Computed values

| formula | symmetry | theory | remark | result |
|---|---|---|---|---|
| CsNi25Sn5Te10 | P4/mmm | r2SCAN+rVV10 | - | Wulff shape elongation 1; percentage of total facet area from the dominant form in the equilibrium morphology 72 %; Wulff-averaged surface energy 0.53 J m-2 |
| AlMg6O8 | Fm-3m | r2SCAN | - | Wulff shape elongation 1; flatness of the Wulff polyhedron 1; Wulff-averaged surface energy 1.05 J m-2; E_f of a 5 nm nanoparticle -2.734 eV/atom |
| Bi2MgSn | I-42d | r2SCAN+rVV10 | with most of the surface rearranged | Wulff shape elongation 1.11; flatness of the Wulff polyhedron 1; percentage of total facet area from the dominant form in the equilibrium morphology 35 %; Wulff-averaged surface energy 0.49 J m-2; E_f of a 5 nm nanoparticle 0.113 eV/atom; degree of sphericity of the equilibrium crystal habit 0.96 |
| La2Zn2O5 | Pnma | r2SCAN | - | Wulff shape elongation 1.08; flatness of the Wulff polyhedron 1.16; percentage of total facet area from the dominant form in the equilibrium morphology 42 %; Wulff-averaged surface energy 1.00 J m-2; E_f of a 5 nm nanoparticle -2.607 eV/atom; degree of sphericity of the equilibrium crystal habit 0.91 |